DFT results

PrAu3Tl2 [P63/mmc]; PBEsol; formation energy: -0.36 eV atom⁻¹
Cu2FeSiSe4 [I-42m]; r2SCAN; bulk elastic modulus: 72 GPa
HfNb3S8 [P2/m]; r2SCAN; second-largest principal plasma energy ħω_p as a fraction of the largest: 0.41; planar-surface α_s: 59 %; plasmonic FOM (−Re ε/Im ε) at 1064 nm: 0.00; reflectance at 1064 nm: 49 %; reflectivity difference ΔR between polarisations at λ = 1064 nm: 37 points
Y5Mo2O12 [C2]; r2SCAN+U; D_calc: 5.48 g cm⁻³; decomposition energy (negative if stable): -6 meV/atom